Calculations on rhombohedral SnPt₆Pd₁₂ in R3̄ with DFT-r2SCAN yield a heat of formation of -0.1 eV atom⁻¹.
With r²SCAN+rVV10, we obtain for Pb4MgSe5 in R-3m a heat of formation of -0.8 eV atom⁻¹.
With r²SCAN+U, we obtain for CuPdO3 in Cmmm a heat of formation of -0.7 eV atom⁻¹.
With DFT-r2SCAN, we obtain for monoclinic Cr₂NiAg₂Se₆ in C2/m a heat of formation of -0.5 eV atom⁻¹.
Calculations on orthorhombic Cs₅SbSe₄Cl₂ in Amm2 with r²SCAN+rVV10 yield a heat of formation of -1.4 eV atom⁻¹.
Calculations on monoclinic GdCaBaSbO₆ in C2/c with DFT-r2SCAN yield a heat of formation of -2.9 eV atom⁻¹.
With DFT-r2SCAN, we obtain for hexagonal ZnY₄C₂S in P6̄m2 a heat of formation of -0.9 eV atom⁻¹.
Calculations on Ag5MnCl8 in I-4 with r²SCAN+U+rVV10 yield a heat of formation of -0.8 eV atom⁻¹.
With r²SCAN+rVV10, we obtain for trigonal CeAgRbCl₆ in P3̄1c a heat of formation of -1.9 eV atom⁻¹.
Calculations on rhombohedral V₃LiCs₂F₁₂ in R3̄ with r²SCAN+U yield a heat of formation of -3.2 eV atom⁻¹.
Calculations on monoclinic Sr₃Ge₂As₄ in C2/c with r²SCAN+rVV10 yield a heat of formation of -1.0 eV atom⁻¹.
With DFT-r2SCAN, we obtain for ZrPd6Si4 in P-6m2 a heat of formation of -0.7 eV atom⁻¹.